Computed values

formula & case & theory & remark & shortest bond length between an H atom of the adsorbate and an Mo atom of the surface [Å] & largest change in boron-hydrogen bond length on adsorption [Å] \\
\hline
B2H6 adsorbed on Mo(110), with half a layer of O in threefold hollows (2×1) & coverage 0.89 per nm², intact & r²SCAN+rVV10 & at best metastable, as a reacted form is lower in r2SCAN+rVV10 & 2.13 & 0.037 \\